Q: What does DD-PBE0 on HSE06 geometries give for the complex formed by Li at the Ga position and Ti at the Ga position (Li_Ga–Ti_Ga) in β-Ga2O3 (charge +2, spin 3/2, on the Ga site with 4 O at a mean 1.84 Å and the Ga site with 6 O at a mean 2.00 Å, about Cs symmetry, nucleus: Ti with 6 O at 1.88 to 2.13 Å, part of the defect, 3.65 Å from the atom with the most spin) (remark: the ground state is unsure)?
A: The spin density integrated over the atom's Voronoi cell is -0.001 electrons.

Q: What does HSE06 on r2SCAN geometries give for a Ga atom (bonded to 4 O; 2.78 Å from the defect) at an O vacancy with one H 2.9 Å away (charge -1; as H on metal; the missing O was bonded to 3 In; the metals nearest to the vacant site are In at 1.9 Å, In at 1.9 Å, In at 2.0 Å, Zn at 2.9 Å and Ga at 3.5 Å) in amorphous InGaZnO4 (cooled at 3 K/ps) (remark: such values missed their lab check; a learned potential made the glass; metals trap two of the electrons, and in HSE06 such forms are almost never as stable as charge +1; includes a lasting rearrangement of the glass)?
A: The ⁷¹Ga quadrupolar coupling constant C_Q is 16.8 MHz.

Task: estimate the r2SCAN with semicore states result for a Ga atom (bonded to 5 O at 1.82 to 2.22 Å) in amorphous ternary oxide containing gallium and zinc in a mole ratio of 2 to 1 (defect-free quenched configuration #3) (remark: such values missed their lab check; a learned potential made the glass).
Answer: ⁷¹Ga quadrupolar coupling constant C_Q -20.0 MHz

Q: What does DFT-r2SCAN give for the complex formed by N at the O position and Y at the Hf position (N_O–Y_Hf) in HfZrO4 (Pc, No. 7) (atomically ordered alloy, global-minimum geometry for each charge state q) (remark: the supercell may bias an open shell's anisotropy; not checked against measurements)?
A: The linear strain dependence of the formation energy under in-plane biaxial tension on (001), defect charge +3, Fermi level pinned at the valence band edge is -272 meV/% and the ∂E_form/∂ε for [100] uniaxial loading with free lateral relaxation, tensile strain positive, charge +3, Fermi energy at the VBM is -129 meV/%.

Task: estimate the r2SCAN molecular dynamics result for the recoil ejection of SiF3 from the surface of α-cristobalite SiO2(101) with 4.9 F per nm², then modified (O replaced by 2 F: 3.7 per nm²) (kick along the outward normal to the group SiF3 as a whole, which has 1 Si-O bond to the surface and whose Si lies 1.02 Å below the highest atom, 1.63 nm² cell at 0 K, one trajectory after a recoil of 10.96 eV, the departing fragment being the kicked atoms with any ligands that hung on them, less any that have broken away).
Answer: normal-component kinetic energy of the leaving fragment at 192.45 fs 0.62 eV and normal-component kinetic energy of the leaving fragment at 240.45 fs 0.39 eV

Task: estimate the DFT-HSE06 result for substitutional Ni on the S site in freestanding 1T-HfS2 monolayer (remark: a hybrid suits the metal reservoir poorly; not checked against measurements).
Answer: formation energy of the neutral defect with fcc Ni and α-S as references 4.11 eV

Q: What does PBE0-D4//rev-vdW-DF2 give for solid Pd(C8H5F3NO)2 (C8H5F3NO has SMILES [O-]C(=Cc1ccccn1)C(F)(F)F) (molecular crystal, space group P-1, 2 formula units per primitive cell) (remark: the same calculation in rev-vdW-DF2 missed its lab check on differences between like compounds; melting and decomposition are ignored; this method overstates metal-organics' vapor pressures, on average over tenfold; a very soft mode may overstate the entropy and pressure)?
A: The log10 of the vapor pressure in Pa at 25 °C is -6.0, the log10 of the vapor pressure in Pa at 150 °C is 1.2, the log10 of the vapor pressure in Pa at 200 °C is 2.9, the log10 of the vapor pressure in Pa at 250 °C is 4.3 and the temperature giving 1 Torr saturation vapor pressure over the solid is 449 K.

Task: estimate the HSE06 on r2SCAN geometries result for heavily doped BAs (F-43m) with 1.56% substitution of B by Sn ([Sn] = 5.7×10²⁰ cm⁻³) (neutral dopants arranged periodically, fixed undoped r2SCAN cell, without spin-orbit interaction) (remark: not checked against measurements).
Answer: EF − EC (rigid-band approximation, undoped host at the same electron concentration) 0.205 eV and Fermi-level DOS of the undoped crystal in the rigid-band approximation (RBA) at the same electron density n 4.5e+21 per eV per cm³

Q: What does CCSD(T)//ωB97X-D3(BJ) give for the gas-phase dissociative electron attachment e⁻ + InBr3(SMe2) → InBr2(SMe2)⁻ + Br (remark: not checked against measurements)?
A: The thermochemical onset at 0 K is 0.49 eV.

Q: What does HSE06 on r2SCAN geometries give for the recoil ejection of H from the surface of Si(100)(2×1) with H–Si–Si–H dimers after taking up 5.1 × 10¹⁴ HCl/cm² (H atom 1.55 Å below the topmost atom, with 1 H-Si bond to the surface, recoil along the outward surface normal, 1.18 nm² cell, 0 K) (remark: the same calculation in r2SCAN missed its lab check on differences between elements' cohesive energies)?
A: The neutral H removal energy at frozen geometry is 3.78 eV.

Q: What does PBEsol on HSE06 geometries give for La on Zr's site next to a vacancy of O in ZrSiO4 (I41/amd) (charge -2, spin 1/2, about Cs symmetry, nucleus: O with 1 Si at 1.72 Å and 2 Zr at 2.08 to 2.21 Å, 4.37 Å from the atom with the most spin, mean of 2 alike)?
A: The ¹⁷O isotropic hyperfine coupling constant is -19.0 MHz, the ¹⁷O anisotropic HFCC A_aniso (A∥ = A_iso + 2A_aniso) is -1.44 MHz and the spin density integrated over the atom's Voronoi cell is 0.014 electrons.

Q: What does rev-vdW-DF2 give for an ordered monolayer of the carboxylic acid C19H38O2 (R-COOH → RCOO* + H*, R = octadecyl, H* on a surface anion) on unmodified AlN (10-10) surface (remark: this kind of calculation missed its lab check)?
A: The most favourable monolayer density in terms of energy per molecule (of 2.59, 3.24 and 4.32) is 3.24 molecules/nm².

Task: estimate the HSE06 on r2SCAN geometries result for cobalt interstitial in amorphous TeO2 (ground-state site in each structural model, averaged over models) (remark: not checked against measurements; a learned potential made the glass).
Answer: (3+/2+) thermodynamic transition level above the valence band edge 0.58 eV and (2+/0) thermodynamic transition level above the valence band edge 2.30 eV

Q: What does transition-state theory with Eckart tunneling on CCSD(T)//ωB97X-D3(BJ) give for the bimolecular gas-phase abstraction step GeH3 + RhCl3 → GeH3Cl + RhCl2 (remark: not checked against measurements; in ωB97M-V at 300 °C it's limited by collisions, so only an upper bound; a ground state's spin is unsure; needs a change of spin, so may be far slower; overstated, as the saddle lies below the reactants; its basis overbinds saddles with such heavy atoms, so the barrier is probably too low)?
A: The decadic logarithm of the limiting high-pressure rate coefficient k∞ (cm³ molecule⁻¹ s⁻¹) for reaction on the doublet surface at 100 °C is -9.5, the decadic logarithm of the limiting high-pressure rate coefficient k∞ (cm³ molecule⁻¹ s⁻¹) for reaction on the doublet surface at 200 °C is -9.5, the decadic logarithm of the limiting high-pressure rate coefficient k∞ (cm³ molecule⁻¹ s⁻¹) for reaction on the doublet surface at 300 °C is -9.4 and the decadic logarithm of the limiting high-pressure rate coefficient k∞ (cm³ molecule⁻¹ s⁻¹) for reaction on the doublet surface at 400 °C is -9.4.

Q: What does rev-vdW-DF2 give for the reaction 2 NiCp(NO)(g) + 3/2 [AlCl3]2(g) + 15/2 H2(g) → Ni2Al3(s) + 2 CpH(g) + N2(g) + 9 HCl(g) + 2 H2O(g) (remark: this method missed its lab check, putting depositions too far uphill)?
A: The electronic energy change of the reaction, ΔE is 3.08 eV, the reaction Gibbs energy at 200 °C with all gaseous species at partial pressures of 1 bar is 1.02 eV, the reaction Gibbs energy at 300 °C with all gaseous species at partial pressures of 1 bar is 0.51 eV and the reaction Gibbs energy at 400 °C with all gaseous species at partial pressures of 1 bar is 0.02 eV.

Q: What does binary-encounter-Bethe (BEB) theory on G0W0 levels//ωB97X-D3(BJ) give for gaseous PCl (name: phosphorus monochloride) (remark: this method missed its lab check)?
A: The maximum of the total ionization cross section σ_ion(E) for electron collisions is 7.22 Å².

Task: estimate the DFT-HSE06 result for Mo on Bi's site in rhombohedral Bi2Te3 (R-3m).
Answer: nearest-neighbour Mo–Te distance, charge state 0 2.83 Å and off-centre displacement of the Mo atom at charge 0 0.28 Å

Task: estimate the DFT-HSE06 result for Sb on Sn's site next to Zn on Sn's site in rutile SnO2 (P42/mnm) (in its lowest form at each charge) (remark: not checked against measurements).
Answer: algebraically smallest eigenvalue of Pij, the elastic dipole tensor, in the -1 charge state with EF at the valence-band edge (positive if the crystal expands) -3.3 eV, elastic dipole tensor, middle principal component, q = -1, EF at VBM, positive if the defect expands the lattice -1.3 eV and largest elastic dipole eigenvalue at charge -1, Fermi energy at the valence-band maximum (positive if the lattice expands) -1.3 eV

Task: estimate the PBEsol ΔSCF on HSE06 geometries result for an O atom (bonded to 1 H at 0.97 Å, 1 Ga at 1.86 Å and 1 In at 2.35 Å; bonded to the added H; 6.3 Å into the amorphous InGaZnO4 from the interface) at C on O's site with added H (charge +5; 5.2 Å into the amorphous InGaZnO4 from the interface) in a stack of amorphous InGaZnO4 capped with amorphous SiO2 (remark: atoms' shifts narrowly missed their lab check; one small model of the interface; includes a wider rearrangement of the stack; an unsure alignment; atoms move off their sites).
Answer: O 1s binding energy shift relative to the average inside the defect-free amorphous InGaZnO4 1.35 eV, initial-state component of the O 1s binding-energy shift, referenced to the average peak position inside the pristine a-InGaZnO4 0.57 eV and O 1s CLS, screening part (ref. mean line inside defect-free a-InGaZnO4) 0.78 eV

Q: What does ωB97M-V/SMD//B3LYP-D4 give for the aqueous oxidation of the Si-Si bond of SiH(OSiH3)2-SiH3 (a cluster model of silicon's native oxide) by H2SO5 (3 further explicit waters, etchant at 1 mol/L, its parts already together, one-step oxidation) (remark: this method missed its lab check)?
A: The electronic energy of the reactant complex relative to the isolated reactants is -31.2 kJ/mol, the electronic energy of the transition state relative to the separated reactants (2 Si-O bonds form, Si-Si breaks, O-O breaks and 2 H transfers) is 43.6 kJ/mol and the Eel(product complex) − Eel(separated reactants) is -597.4 kJ/mol.

Task: estimate the DFT-HSE06 result for the complex formed by Hf at the Y position and Hf at the Y position (Hf_Y–Hf_Y) in cubic Y2O3 (charge -1, spin 1/2, on the Y site with 6 O at a mean 2.28 Å and the Y site with 6 O at a mean 2.28 Å, about C1 symmetry, nucleus: O with 4 Y at 2.23 to 2.34 Å, 2.27 Å from the atom with the most spin).
Answer: ¹⁷O A-tensor eigenvalue of smallest magnitude -11.9 MHz, intermediate-magnitude principal value of the ¹⁷O hyperfine tensor -12.2 MHz, ¹⁷O HFC principal value Aii (greatest in magnitude) -20.6 MHz and core correction A1c to the ¹⁷O Fermi-contact hyperfine coupling 1.77 MHz

Q: What does harmonic transition-state theory on RPBE//rev-vdW-DF2 give for the reaction CH2CC* → CH2* + C2* on Al-terminated NiAl(100)?
A: The log10 of the forward rate coefficient in s⁻¹ at 200 °C is -3.4, the log10 of the forward rate coefficient in s⁻¹ at 300 °C is -0.4, the log10 of the forward rate coefficient in s⁻¹ at 400 °C is 1.7 and the log10 of the reverse rate constant in s⁻¹ at 300 °C, per site at unit coverages is -0.2.

Task: estimate the DFT-r2SCAN result for R3m InGaZnO4 with Ge substituted for 4% of the Zn atoms (4.9×10²⁰ cm⁻³) (layered Ga/Zn ordering, periodically repeated neutral impurities, r2SCAN lattice of the pure host crystal, spin-orbit coupling not included) (remark: the same calculation in HSE06 missed its lab check).
Answer: Fermi level position above the VBM 2.833 eV, increase in the optical absorption threshold energy 1.090 eV, optical m* for n-type carriers 0.397 m_e and unscreened plasma frequency 1.85 eV

Q: What does LAK on r2SCAN geometries give for substitutionally W-doped Zn2SnO4 (P4122) (12.5% of Sn sites, 1.5×10²¹ cm⁻³) (neutral dopants arranged periodically, fixed undoped r2SCAN cell, without spin-orbit interaction) (remark: not checked against measurements; dopant states pin the Fermi level, so the carrier count is an estimate)?
A: The mean energy of the second-lowest majority-spin tungsten d level in the conduction band above the valence band maximum is 3.78 eV, the bottom of the second-lowest majority-spin W d level in the conduction band above the valence band edge is 3.65 eV, the second-lowest majority-spin W d CB-level top, E − E_VBM is 3.94 eV, the occupancy of the second-lowest spin-majority W d band inside the conduction band is 0.0 % and the W projection of the second-lowest majority-spin W d-like band in the CB is 65 %.

Q: What does DFT-r2SCAN give for the complex formed by Al at the La position and N at the O position (Al_La–N_O) in hexagonal La2O3 (P-3m1, No. 164) (charge state -1, at the O site coordinated by 4 La at 2.37–2.45 Å) (remark: such values missed their lab check)?
A: The ΔEB(O 1s) w.r.t. perfect bulk (initial-state approx., 1 atom, 4.3 Å from defect center) is -0.41 eV.

Task: estimate the LAK on r2SCAN geometries result for a Ga atom (bonded to 6 O at 1.92 to 2.09 Å) in amorphous multicomponent oxide with In, Ga and Zn cations in a mole ratio of 2:3:1 (defect-free quenched configuration #4) (remark: such values missed their lab check; a learned potential made the glass).
Answer: ⁷¹Ga quadrupolar coupling constant C_Q -11.5 MHz

Q: What does optB88-vdW//rev-vdW-DF2 give for Ni(cyclo[C(CHCH3)CHCHCHCH])(EtCp) adsorbed on Ni/Si-terminated NiSi(111) precovered with 1.3 (EtCp) per nm² (simulation cell of 1.54 nm² in the surface plane) (remark: the same calculation in rev-vdW-DF2 missed its lab check on clean surfaces)?
A: The formation energy w.r.t. Ni(s) + CH4(g) + H2(g) is 12.32 eV.

Q: What does DFT-HSE06 give for the complex formed by Sn at the Hf position and W at the Hf position (Sn_Hf–W_Hf) in m-HfO2 (charge -2, spin 1, about C1 symmetry, nucleus: Sn with 4 O at 2.16 to 2.47 Å, part of the defect, 3.25 Å from the atom with the most spin) (remark: the isotropic part lacks core polarization)?
A: The smallest-magnitude principal value of the ¹¹⁹Sn hyperfine tensor is 8.88 MHz, the principal ¹¹⁹Sn hyperfine coupling constant of intermediate magnitude is 20.3 MHz and the largest-magnitude ¹¹⁹Sn A-tensor principal component is 21.4 MHz.

Q: What does DFT-r2SCAN give for oxygen trapped by the niobium vacancy in NbB2 (P6/mmm, No. 191) (O coordination: 2 B, incl. E_f(V_Nb) vs. elemental Nb, O source: H2O, H2 released) (remark: not checked against measurements; the real crystal is probably full of vacancies, unlike this ideal one)?
A: The dissolution energy neglecting zero-point vibrations is 4.25 eV and the heat of solution with zero-point correction is 4.06 eV.

Task: estimate the DFT-HSE06 result for Li on Zn's site next to a vacancy of Zn in wurtzite ZnO (P63mc) (charge -1, spin 1, about C1 symmetry, nucleus: Zn with 4 O at 1.93 to 2.01 Å, 3.97 Å from the atom with the most spin) (remark: the isotropic part lacks core polarization).
Answer: ⁶⁷Zn A-tensor principal value closest to zero -6.82 MHz, zinc-67 hyperfine interaction along the principal axis of intermediate coupling strength -9.74 MHz and largest-magnitude principal value of the ⁶⁷Zn hyperfine tensor -10.3 MHz

Q: What does DFT-PBEsol give for Fe_4/ML-MoSe2 (ML = monolayer) (lowest-energy isomer identified, without surface reaction) (remark: the same calculation in r2SCAN+rVV10 missed its lab check; rests on an intact structure that is metastable against reacting with the surface)?
A: The average adatom–adatom binding energy per atom of the cluster, isolated-adatom reference (positive = attractive) is 0.93 eV, the energy cost of splitting off one atom as an isolated adatom is 1.95 eV, the E/atom above the bulk metal is 2.32 eV, the Eb = (E_slab + n E_atom − E_cluster/slab)/n is 3.33 eV and the fragmentation energy into adsorbed clusters of 2 and 2 atoms is 3.18 eV.

Q: What does DFT-r2SCAN give for an O atom (bonded to 1 In and 3 Zn; 3.01 Å from the defect) at an O vacancy holding two H (charge +2; as one H on metal and a hydroxyl; the missing O was bonded to 4 Zn; nearest metals Zn at 1.9 Å, Zn at 2.0 Å, Zn at 2.2 Å, Zn at 2.4 Å and Zn at 2.7 Å) in amorphous ternary oxide containing indium and zinc in a mole ratio of 1 to 5 (remark: not checked against measurements; a learned potential made the glass; without the cell's charged background, about 0.2 eV higher per unit of positive charge; with the core hole its sign may differ)?
A: The O 1s XPS binding energy shift (initial-state approximation) referenced to the mean of all O sites in the defect-free film is 0.07 eV and the change in the atom's initial-state O 1s binding energy on introducing the defect is 0.39 eV.